{"compound": "hexagonal Zr₆FeGaSn", "space_group": "P-6", "system": "biaxially strained by -2% in the (0001) plane", "method": "PET-OMAD-S (machine-learned potential)", "atomic volume [Å³/atom]": 19.7}
{"compound": "La2Si2O7", "space_group": "P21", "method": "GGA-PBEsol", "bulk modulus [GPa]": 130}
{"compound": "GaAl3As2P2", "space_group": "Pm", "method": "GGA-PBEsol", "heat of formation [eV atom⁻¹]": -0.46}
{"compound": "monoclinic ordered Mg₁.₅Zn₀.₂₅Cd₀.₂₅CoSi", "space_group": "Cm", "method": "r²SCAN", "atomic volume [Å³/atom]": 15.2}
{"compound": "hexagonal iron monoxide", "space_group": "P6₃/mmc", "system": "120° spiral magnetic order", "method": "GGA-PBEsol", "calculated Eg [eV]": 0.00}
{"compound": "monoclinic AgAu₄PdSn₂", "space_group": "Pm", "system": "Pm configuration, 56% heteroatomic pairs", "method": "GGA-PBEsol", "heat of formation [eV atom⁻¹]": -0.12}
{"compound": "CsRbAgSb", "space_group": "P21/m", "method": "TASK", "remark": "doubtful", "electron effective mass m* [m_0]": 0.51}
{"compound": "trigonal NbZr₃Se₆Te₂", "space_group": "P3m1", "method": "optPBE-vdW", "heat of formation [eV atom⁻¹]": -1.01}
{"compound": "tetragonal CuCdGe₂As₄", "space_group": "I-4", "system": "biaxially strained by -1.2% in the (001) plane", "method": "PET-MAD-S 1.6 (machine-learned potential)", "atomic volume [Å³/atom]": 23.0}
{"compound": "orthorhombic Rh₅Ag", "space_group": "Cmmm", "method": "r2SCAN+rVV10", "heat of formation [eV atom⁻¹]": 0.19}
{"compound": "monoclinic NaAuCl₄", "space_group": "P2₁/c", "method": "GGA-PBEsol", "remark": "doubtful", "hole conductivity effective mass (directional harmonic mean) [m_0]": 2.967}
{"compound": "tetragonal La₂CoAuC", "space_group": "P4/mmm", "method": "MACE-MPA-0 (machine-learned potential)", "remark": "without LO-TO splitting", "highest optical phonon frequency at Γ [cm⁻¹]": 709}
{"compound": "monoclinic C₈H₁₀P₂", "space_group": "P2₁/c", "method": "rVV10", "atomic volume [Å³/atom]": 10.8}
{"compound": "triclinic C₄H₁₂F₄O₂Te₂Sn₂", "space_group": "P-1", "method": "rVV10", "heat of formation [eV atom⁻¹]": -0.75}
{"compound": "monoclinic magnesium metagermanate", "space_group": "P2₁/m", "method": "HSE06+D3", "lattice constant a [angstrom]": 5.521, "b-axis length [angstrom]": 2.974, "lattice constant c [angstrom]": 7.460, "ρ [g cm⁻³]": 3.967, "mean nearest-neighbour (NN) spacing [angstrom]": 1.785, "lattice angle β of the conventional cell [°]": 97.85, "lab value": "MgGeO3 (ilmenite, R-3): density = 4.97 g/cm³"}
{"compound": "trigonal ordered Hf₀.₈Zr₀.₂S₁.₂Se₀.₈", "space_group": "P3m1", "system": "under 0.5 GPa", "method": "HSE06+D3", "relative change in volume ΔV/V0 [%]": -2.266}